Calculated properties

Compound, Method, Work of separation per unit area [J/m2], Closest atomic contact across the interface [Å], Interface dipole (ID) [eV]
Fddd RuAl2(111) deposited on Pnma CaH2(011), r²SCAN+rVV10, 1.54, 1.70, 1.62
P-3m1 CaZn2As2(0001) deposited on Fd-3m Ge(111), r²SCAN+rVV10, 1.49, 2.46, -0.666